Simulation summary

| compound | space group | method | formation energy [eV per atom] |
|---|---|---|---|
| BaGa₂O₄ | I4₁/a, #88 | r2SCAN+D3(BJ)-ATM | -2.15 |
| Sc₄Zr₃TiIn₄ | C2/m, #12 | PBEsol | -0.33 |
| WAgNi₄ | F4̄3m, #216 | r2SCAN | 0.18 |
| TaNbRuN₃ | Amm2, #38 | r2SCAN | -0.67 |
| Ta₂Ag | P4/nmm, #129 | PBEsol | 0.12 |
| SrMg₂SbBi | P3m1, #156 | r2SCAN | -0.84 |
| HfPtZn₂ | Fm3̄m, #225 | PBEsol | -0.49 |
| Mg2PbSiPAs3 | P1 | PET-OMAD-S (machine-learned potential) | -0.19 |
| Nb₂CSb MAX phase | - | SevenNet-0 (machine-learned potential) | -0.45 |
| Ga2Y2BN5 | Imm2 | r2SCAN | -0.66 |
| CuNO3 | R-3c | r2SCAN | -0.29 |
| Ga4GeSb2Te | I-42m | PBEsol | -0.14 |